| Crystal | Symmetry | Case | Functional | Remark | Result |
|---|---|---|---|---|---|
| tantalum(III) nitride (TaN) | #189 | B hopping between interstitial positions, stable site: B in place of N, N pushed out, slowest path inside the (001) plane | RPBE + harmonic transition-state theory on rescaled r2SCAN geometries and vibrations | not checked against measurements; one saddle of the network is mostly a move of host atoms, with an assumed prefactor; most of the impurity would be trapped at vacancies, so a measured diffusivity would be lower | log10 of the diffusivity in m²/s (100 °C) -49.4; log10 of the diffusivity in m²/s (400 °C) -30.4; log10 of the diffusivity in m²/s (800 °C) -21.7; activation energy of diffusion (Arrhenius slope at 400 °C) 3.14 eV; log10 of the diffusion prefactor D0 in m²/s (400 °C) -6.9 |
| IGZO (ZnInGaO4) | #160 | Ti-for-Zn substitution, ordered approximant, net defect charge +2 e | PBEsol (partly with r2SCAN force constants) + T-matrix | not checked against measurements; the defect's scattering is probably a little low; a charged defect's resonance can depend on the cell's size; the real, disordered material conducts heat much less well | lowest resonant phonon-scattering frequency (sharp or broad, from the scattering phase shifts) 2.4 THz |
| (0001) surface of ruthenium with every fcc hollow occupied by one hydrogen atom | - | C atom (in C12H33HfN4, which has no bond to the surface; bonded to 3 H and N; C-N 1.45 Å; one of 3 alike) of reacted Hf(NEtMe)4 (turned into C12H33HfN4 (with H from the slab, with no bond to the surface)), θ = 0.63 nm⁻² | r2SCAN+rVV10 | other products may be lower | shortest bond length C-H 1.09 Å; longest bond length C-H 1.10 Å; height above the adsorbate-free surface's top heavy atom 7.3 Å |
| single W adatom on the Al(111) surface alloy with 25 at.% Pb in the outermost layer | - | - | DFT-PBEsol | not checked against measurements; the adatom is metastable, as it's lower once it enters or rearranges the surface; it may sink or react before it hops; the added element's arrangement is assumed | barrier for exchange with a surface atom 0.623 eV |